Calculated properties

1. melt-quenched amorphous InGaZnO₄ (quench rate 270 K/ps), In atom (neighbours O at 2.12, 2.15, 2.18, 2.21, 2.28 and 2.28 Å; nearest metal Zn at 3.05 Å; 5.17 Å from the defect) at an O vacancy (charge +1; the missing O was bonded to 2 In and 1 Ga; nearest metals In at 1.1 Å, In at 2.4 Å, Ga at 2.9 Å, Ga at 3.3 Å and Zn at 3.7 Å): r2SCAN (remark: not checked against measurements; a learned potential made the glass; the structure isn't a minimum in HSE06; this method's Ga and In couplings were 30 to 70% too small in two measured radicals; the isotropic part lacks core polarization; this form is never the stable one in HSE06) isotropic ¹¹⁵In hyperfine coupling 40.4 MHz, principal ¹¹⁵In hyperfine value (smallest in size) 39.4 MHz, principal ¹¹⁵In hyperfine value (middle in size) 39.7 MHz, principal ¹¹⁵In hyperfine value (largest in size) 42.2 MHz
2. amorphous In-Ga-Zn oxide (In:Ga:Zn = 2:1:1), In atom (neighbours O at 2.07, 2.12, 2.12, 2.16 and 2.20 Å; nearest metal Zn at 3.04 Å; 4.13 Å from the defect) at interstitial H (charge 0; as H on metal; nearest metals Zn at 1.7 Å, In at 2.1 Å, Zn at 2.6 Å, In at 2.8 Å and In at 3.0 Å): LAK on r2SCAN geometries (remark: a learned potential made the glass; the structure isn't a minimum in HSE06; the isotropic part lacks core polarization; this form is never the stable one in HSE06) isotropic ¹¹⁵In hyperfine coupling -56.5 MHz, principal ¹¹⁵In hyperfine value (smallest in size) -55.6 MHz, principal ¹¹⁵In hyperfine value (middle in size) -56.6 MHz, principal ¹¹⁵In hyperfine value (largest in size) -57.2 MHz
3. amorphous In-Ga-Zn oxide (In:Ga:Zn = 5:1:3), In atom (neighbours O at 2.09, 2.09, 2.10 and 2.14 Å; nearest metal In at 3.01 Å; 2.12 Å from the defect) at an O vacancy (charge +1; the missing O was bonded to 4 In; nearest metals In at 1.9 Å, In at 2.1 Å, In at 2.1 Å, In at 2.5 Å and Zn at 3.2 Å): HSE06 on r2SCAN geometries (remark: not checked against measurements; a learned potential made the glass; the structure isn't a minimum in HSE06; it may ionize in a larger cell; this method's Ga and In couplings were 30 to 70% too small in two measured radicals; the isotropic part lacks core polarization; this form is never the stable one in HSE06) isotropic ¹¹⁵In hyperfine coupling 645 MHz, principal ¹¹⁵In hyperfine value (smallest in size) 608 MHz, principal ¹¹⁵In hyperfine value (middle in size) 609 MHz, principal ¹¹⁵In hyperfine value (largest in size) 716 MHz
4. amorphous In-Ga-Zn-O (In:Ga:Zn = 10:1:1), In atom (neighbours O at 2.09, 2.10, 2.13, 2.26 and 2.27 Å; nearest metal In at 3.23 Å; 2.27 Å from the defect) at an O vacancy (charge +1; the missing O was bonded to 3 In; nearest metals In at 2.0 Å, In at 2.2 Å, In at 2.3 Å, In at 3.1 Å and In at 3.6 Å): LAK on r2SCAN geometries (remark: not checked against measurements; a learned potential made the glass; it may ionize in a larger cell; the isotropic part lacks core polarization; this form is never the stable one in HSE06) isotropic ¹¹⁵In hyperfine coupling 243 MHz, principal ¹¹⁵In hyperfine value (smallest in size) 228 MHz, principal ¹¹⁵In hyperfine value (middle in size) 230 MHz, principal ¹¹⁵In hyperfine value (largest in size) 270 MHz
5. In-Zn-O in the amorphous phase (In:Zn at. ratio 5:1), In atom (neighbours O at 2.01, 2.07, 2.08 and 2.13 Å; nearest metal In at 3.19 Å; 2.87 Å from the defect) at an O vacancy (charge +1; the missing O was bonded to 3 In and 1 Zn; nearest metals In at 1.7 Å, Zn at 2.4 Å, In at 2.7 Å, In at 2.9 Å and In at 2.9 Å): LAK on r2SCAN geometries (remark: not checked against measurements; a learned potential made the glass; it may ionize in a larger cell; the isotropic part lacks core polarization; this form is never the stable one in HSE06) isotropic ¹¹⁵In hyperfine coupling 149 MHz, principal ¹¹⁵In hyperfine value (smallest in size) 148 MHz, principal ¹¹⁵In hyperfine value (middle in size) 149 MHz, principal ¹¹⁵In hyperfine value (largest in size) 151 MHz
6. amorphous In-Ga-Zn-O (In:Ga:Zn = 3:1:2), In atom (neighbours O at 2.10, 2.16, 2.18, 2.19 and 2.20 Å; nearest metal Ga at 2.97 Å; 2.5 Å from the defect) at an O vacancy (charge +1; the missing O was bonded to 1 In, 1 Ga and 2 Zn; nearest metals Zn at 2.1 Å, Zn at 2.1 Å, In at 2.5 Å, Ga at 2.9 Å and Ga at 3.2 Å): HSE06 on r2SCAN geometries (remark: not checked against measurements; a learned potential made the glass; it may ionize in a larger cell; this method's Ga and In couplings were 30 to 70% too small in two measured radicals; the isotropic part lacks core polarization; this form is never the stable one in HSE06) isotropic ¹¹⁵In hyperfine coupling 246 MHz, principal ¹¹⁵In hyperfine value (smallest in size) 239 MHz, principal ¹¹⁵In hyperfine value (middle in size) 240 MHz, principal ¹¹⁵In hyperfine value (largest in size) 260 MHz
7. amorphous In-Zn oxide (In:Zn = 1:5), In atom (neighbours O at 2.06, 2.11, 2.19 and 2.19 Å; nearest metal Zn at 2.68 Å; 2.32 Å from the defect) with the most spin in its sphere at an O vacancy (charge +1; the missing O was bonded to 2 In and 2 Zn; nearest metals Zn at 2.0 Å, In at 2.3 Å, Zn at 2.5 Å, In at 2.9 Å and Zn at 3.3 Å): r2SCAN (remark: not checked against measurements; a learned potential made the glass; it may ionize in a larger cell; this method's Ga and In couplings were 30 to 70% too small in two measured radicals; the isotropic part lacks core polarization; this form is never the stable one in HSE06) isotropic ¹¹⁵In hyperfine coupling 1786 MHz, principal ¹¹⁵In hyperfine value (smallest in size) 1756 MHz, principal ¹¹⁵In hyperfine value (middle in size) 1758 MHz, principal ¹¹⁵In hyperfine value (largest in size) 1844 MHz
8. amorphous In-Ga-Zn-O (In:Ga:Zn = 3:1:1), In atom (neighbours O at 2.05, 2.11, 2.14, 2.15 and 2.38 Å; nearest metal In at 3.25 Å; 5.52 Å from the defect) at an O vacancy (charge +1; the missing O was bonded to 4 In; nearest metals In at 2.2 Å, In at 2.2 Å, In at 2.3 Å, In at 2.3 Å and Ga at 3.8 Å): HSE06 on r2SCAN geometries (remark: not checked against measurements; a learned potential made the glass; it may ionize in a larger cell; this method's Ga and In couplings were 30 to 70% too small in two measured radicals; the isotropic part lacks core polarization; this form is never the stable one in HSE06) isotropic ¹¹⁵In hyperfine coupling 78.4 MHz, principal ¹¹⁵In hyperfine value (smallest in size) 76.2 MHz, principal ¹¹⁵In hyperfine value (middle in size) 76.4 MHz, principal ¹¹⁵In hyperfine value (largest in size) 82.5 MHz
9. In-Ga-O in the amorphous phase (In:Ga at. ratio 2:1), In atom (neighbours O at 2.08, 2.10, 2.16, 2.32 and 2.33 Å; nearest metal In at 3.21 Å; 2.06 Å from the defect) at an O vacancy (charge +1; the missing O was bonded to 3 In; nearest metals In at 1.9 Å, In at 2.1 Å, In at 2.3 Å, In at 3.4 Å and In at 3.4 Å): HSE06 on r2SCAN geometries (remark: not checked against measurements; a learned potential made the glass; this method's Ga and In couplings were 30 to 70% too small in two measured radicals; the isotropic part lacks core polarization; this form is never the stable one in HSE06) isotropic ¹¹⁵In hyperfine coupling 668 MHz, principal ¹¹⁵In hyperfine value (smallest in size) 635 MHz, principal ¹¹⁵In hyperfine value (middle in size) 638 MHz, principal ¹¹⁵In hyperfine value (largest in size) 731 MHz
10. amorphous In-Ga-Zn-O (In:Ga:Zn = 1:2:1), In atom (neighbours O at 2.09, 2.15, 2.55 and 2.64 Å; nearest metal In at 3.14 Å; 2.6 Å from the defect) with the most spin in its sphere at an O vacancy holding one H (charge 0; as H on metal; the missing O was bonded to 1 In and 2 Zn; nearest metals Zn at 1.8 Å, Zn at 1.8 Å, In at 2.6 Å, Ga at 3.3 Å and Ga at 3.7 Å): LAK on r2SCAN geometries (remark: not checked against measurements; a learned potential made the glass; the isotropic part lacks core polarization; this form is never the stable one in HSE06) isotropic ¹¹⁵In hyperfine coupling 8607 MHz, principal ¹¹⁵In hyperfine value (smallest in size) 8523 MHz, principal ¹¹⁵In hyperfine value (middle in size) 8533 MHz, principal ¹¹⁵In hyperfine value (largest in size) 8766 MHz
11. amorphous In-Ga-Zn-O (In:Ga:Zn = 2:1:2), In atom (neighbours O at 2.07, 2.10, 2.14, 2.16 and 2.24 Å; nearest metal In at 3.28 Å; 3.49 Å from the defect) at an O vacancy (charge +1; the missing O was bonded to 2 In, 1 Ga and 1 Zn; nearest metals Zn at 1.9 Å, In at 2.2 Å, Ga at 2.4 Å, In at 2.6 Å and Zn at 3.1 Å): HSE06 on r2SCAN geometries (remark: not checked against measurements; a learned potential made the glass; it may ionize in a larger cell; this method's Ga and In couplings were 30 to 70% too small in two measured radicals; the isotropic part lacks core polarization; this form is never the stable one in HSE06) isotropic ¹¹⁵In hyperfine coupling 125 MHz, principal ¹¹⁵In hyperfine value (smallest in size) 124 MHz, principal ¹¹⁵In hyperfine value (middle in size) 125 MHz, principal ¹¹⁵In hyperfine value (largest in size) 126 MHz
12. amorphous In-Ga-Zn-O (In:Ga:Zn = 1:4:1), In atom (neighbours O at 2.09, 2.11, 2.13, 2.17 and 2.22 Å; nearest metal Ga at 3.08 Å; 2.53 Å from the defect) at an O vacancy (charge +1; the missing O was bonded to 1 In and 3 Ga; nearest metals Ga at 1.8 Å, Ga at 2.1 Å, Ga at 2.5 Å, In at 2.5 Å and Ga at 3.2 Å): LAK on r2SCAN geometries (remark: not checked against measurements; a learned potential made the glass; the isotropic part lacks core polarization; this form is never the stable one in HSE06) isotropic ¹¹⁵In hyperfine coupling 12.1 MHz, principal ¹¹⁵In hyperfine value (smallest in size) 11.0 MHz, principal ¹¹⁵In hyperfine value (middle in size) 12.3 MHz, principal ¹¹⁵In hyperfine value (largest in size) 13.1 MHz